Calculations on hexagonal ordered Ge1.5Si1.5N4 (P-6) (under uniaxial strain of +1% in the [0001] direction) with GGA-PBEsol yield a calculated band gap of 3.14 eV.
Calculations on trigonal In2SSe2 (P3m1) (under 6 GPa pressure) with GGA-PBEsol yield a calculated band gap of 0.00 eV.
Calculations on tetragonal Hf2N (P4_2/mnm) (under uniaxial strain of +3% in the [001] direction) with GGA-PBE yield a calculated band gap of 0.00 eV.
Calculations on MgCuAl4O8 (F-43m) with GGA-PBEsol yield a calculated band gap of 0.00 eV.
Calculations on Sn2BiSb3Te8 (Cm) (+1.5% biaxial strain in the (100) plane) with GGA-PBE (remark: doubtful: the gap is so narrow that the bands may be crossed or inverted) yield a calculated band gap of 0.14 eV.
Calculations on a sheet of Pt3TeSSe4 (+0.8% uniaxial strain along a shortest lattice vector) with HSE06@PBE yield a calculated band gap of 1.67 eV.
Calculations on rhombohedral Mg6WTeO12 (R-3) with PBE0@PBE yield a calculated band gap of 6.03 eV.
With HSE, we obtain for zinc-blende CdTe (F-43m) a calculated band gap of 1.60 eV. When it is measured, the band gap is 1.5 eV (sphalerite, at Γ).